Compound, Symmetry, System, Method, Remark, Result
free-standing (110)-cut slab of CaF₂-type CeO2 (Fm-3m) containing 9 cation planes, -, bare surfaces, one-shot HSE06 on r2SCAN+rVV10 orbitals and geometries, not checked against measurements, "specific surface energy (mean of both faces) 1.2 J/m²; energy relative to the bulk cubic (fluorite, Fm-3m) phase 336.9 meV per cation"
vacuum-separated ZrO2 (100) slab containing 8 cation planes and constructed from the tetragonal structure (space group P42/nmc), -, "indexed using lattice constants 3.6 × 3.6 × 5.2 Å, O-to-N exchange, 1 × (3 O out, 2 N in) per face per lateral cell of 37 Å²", r2SCAN+rVV10, not checked against measurements; it may have no barrier to the lower form; only metastable, "specific surface energy (mean of both faces, relative to the crystal and free NH3 and H2O at 0 K) 3.7 J/m²; energy above the monoclinic bulk (space group P21/c), with NH3 and H2O referenced to the free molecules at 0 K 1149.7 meV per cation; ΔE above the lowest-energy configuration found for the same film 9 meV per cation; magnitude of the vacuum-level offset between the two faces 0.00 eV"
Pca2_1 Hf0.5Zr0.5O2 (101) slab in vacuum (8 cation layers), -, "polar axis c, Hf and Zr in alternate planes, with 1 × (O replaced by N on the positive face and O replaced by F on the negative face) per 37 Å² cell", r2SCAN on r2SCAN+rVV10 geometries, not checked against measurements, "specific surface energy (mean of both faces, relative to the crystal and free HF and NH3 and H2O at 0 K) 1.9 J/m²; energy relative to the bulk monoclinic (P21/c) phase and free HF and NH3 and H2O at 0 K 598.3 meV per cation; bulk energy of the parent phase with respect to monoclinic P21/c bulk 54.6 meV per cation; energy change from the bare film (per pair of charges put on the faces, taking up HF and NH3 and giving off H2O, negative if favorable) -0.264 eV; ΔE_vac (P+ surface minus P− surface) -0.63 eV"
free-standing wurtzite (P6_3mc) ZnO(10-10) slab with 6 cation layers, -, "-2% in-plane biaxial strain, unpassivated", PBEsol on r2SCAN+rVV10 geometries, not checked against measurements, "specific surface energy (mean of both faces, relative to the equally strained crystal) 1.1 J/m²; energy relative to the bulk wurtzite (P63mc) phase without strain 196.8 meV per cation; energy of the equally strained crystal that it was cut from relative to the bulk wurtzite (P63mc) phase without strain 12.4 meV per cation; magnitude of the vacuum-level offset between the two faces 0.02 eV"
CoSi2 (cobalt silicide), -, "(113) surface, fluorite structure, unreconstructed, vicinal to (111), terraces terminated by a complete Si-Co-Si trilayer, most stable edge termination in PBEsol at mid-range chemical potentials, lowest-coordinated atom 5-fold Si, Si excess of 1 per period relative to bulk plus terraces", r2SCAN+rVV10 on rescaled PBEsol geometries, not checked against measurements, specific surface energy (chemical potentials midway between the pure elements' limits) 2.3 J/m²
a free-standing (211) film of 2 cation layers cut from antipolar orthorhombic (Pbca) HfO2, -, "indexed on a 10.0 × 5.2 × 5.0 Å cell, bare", r2SCAN+rVV10, not checked against measurements, specific surface energy (mean of both faces) 1.6 J/m²; energy with respect to the bulk monoclinic (P21/c) phase 1155.6 meV per cation; bulk energy of the parent phase with respect to monoclinic P21/c bulk 24.0 meV per cation; magnitude of the vacuum-level offset between the two faces 0.00 eV
ZrSi2 (zirconium silicide), "Cmcm, orthorhombic", "(011) surface, outer planes as cut: Si/Si/Zr/Si2 at depths of 0.0/0.4/0.6/1.1 Å, axes: 3.7 × 14.8 × 3.7 Å", optB88-vdW//rev-vdW-DF2, not checked against measurements; the surface reconstructs far from this termination, specific surface energy (at mid-range chemical potentials) 1.7 J/m²
a free-standing (100) film of 6 cation layers cut from rutile (P42/mnm) TiO2, -, "2×2 cell, with 2 × (O added as a peroxide) on each face per 54 Å² cell", one-shot HSE06 on r2SCAN+rVV10 orbitals and geometries, not checked against measurements, "specific surface energy (mean of both faces, relative to the crystal and free O2 at 0 K) 1.1 J/m²; reaction energy per O added to the bare film as a peroxide from O2 (negative if favourable) 0.640 eV; ionisation energy change ΔIE from the bare film (bulk band-edge reference, two-face average) 0.05 eV"
MoSi2 (molybdenum silicide), "I4/mmm, tetragonal", "(211) surface, outer planes as cut: Mo/Si/Si/Mo at depths of 0.0/0.5/0.9/1.4 Å, axes: 3.2 × 3.2 × 7.9 Å", rev-vdW-DF2, not checked against measurements, specific surface energy (at mid-range chemical potentials) 3.1 J/m²; specific surface energy (Si-poor limit) 3.0 J/m²; specific surface energy (Si-rich limit) 3.3 J/m²
PtSi, Pnma, "(102) surface, outer planes as cut: Pt/Pt/Si/Pt at depths of 0.0/0.6/1.2/1.3 Å, axes: 5.7 × 3.6 × 6.0 Å", optB88-vdW//rev-vdW-DF2, not checked against measurements, specific surface energy (at mid-range chemical potentials) 1.5 J/m²
"unsupported ultrathin film of alpha-phase Ga2O3 (corundum, R-3c) consisting of 2 cation layers parallel to (11-20)", -, "clean slab, indexed to a 5.0 × 5.0 × 13.4 Å bulk cell", r2SCAN on r2SCAN+rVV10 geometries, not checked against measurements; it may have no barrier to the lower form; only metastable, specific surface energy (mean of both faces) 1.6 J/m²; energy relative to the bulk β (C2/m) phase 1013.1 meV per cation; magnitude of the vacuum-level offset between the two faces 0.00 eV
intermetallic CuAl2, "I4/mcm, tetragonal", "(101) surface, outer planes as cut: Cu/Al/Al/Cu at depths of 0.0/0.3/1.5/1.9 Å, axes: 6.0 × 6.0 × 4.9 Å", RPBE//rev-vdW-DF2, not checked against measurements, specific surface energy (at mid-range chemical potentials) 1.4 J/m²